Simulation summary

With DD-RSH-CAM, we obtain for the point defect F_O in silver nitrate (R3c) (remark: further charges may be stable) a (1−/1+) transition level above the valence band of 2.67 eV and a (1−/1+) transition level below the conduction band of 3.25 eV. Calculations on the point defect Mg_Cu in kiddcreekite (Cu6SnWS8) with r2SCAN with HSE06 band edges (remark: further charges may be stable) yield a (0/1+) donor level above the valence band of 1.07 eV and a (0/1+) donor level below the conduction band of 0.53 eV.